Computed values

- gas-phase dissociative electron attachment e⁻ + Nb(SiMe3)F4 → NbF4⁻ + SiMe3: B2GP-PLYP-D3(BJ)//ωB97X-D3(BJ) (remark: not checked against measurements) thermochemical threshold at 0 K 0.52 eV